Computed values

melt-quenched amorphous Al0.78Ca0.14Sr0.08O0.739N0.434
functional: r2SCAN+rVV10
remark: a learned potential made the glass
density: 3.196 g/cm³
Young's modulus: 146.476 GPa
mean coordination of the cations: 4.632
mean bond length: 2.042 Å
formation energy: -2.509 eV/atom

melt-quenched amorphous 85.2Ta2O5-14.8ZrO2 (mol%)
functional: r2SCAN+rVV10
remark: a learned potential made the glass
density: 7.439 g/cm³
Young's modulus: 94.770 GPa
mean coordination of the cations: 5.747
mean bond length: 1.971 Å
formation energy: -3.066 eV/atom